Simulation summary

| compound | symmetry | theory | result |
|---|---|---|---|
| monoclinic La<sub>2</sub>Pd<sub>6</sub>Cu | C2/m | r2SCAN | main component V<sub>zz</sub> of the EFG tensor at La 1.49 ×10²¹ V/m²; EFG asymmetry (La) 0.38; magnitude of the La quadrupole coupling constant 7.41 MHz; highest NQR transition frequency for La 1.56 MHz; main component V<sub>zz</sub> of the EFG tensor at Cu -4.52 ×10²¹ V/m²; EFG asymmetry (Cu) 0.26 |
| triclinic C<sub>14</sub>H<sub>16</sub>Cl<sub>2</sub>GaNP<sub>2</sub>S<sub>2</sub> | P-1 | r2SCAN+rVV10 | main component V<sub>zz</sub> of the EFG tensor at N 5.88 ×10²¹ V/m²; EFG asymmetry (N) 0.68; magnitude of the N quadrupole coupling constant 2.91 MHz; highest NQR transition frequency for N 2.67 MHz; main component V<sub>zz</sub> of the EFG tensor at Ga 2.30 ×10²¹ V/m²; EFG asymmetry (Ga) 0.97 |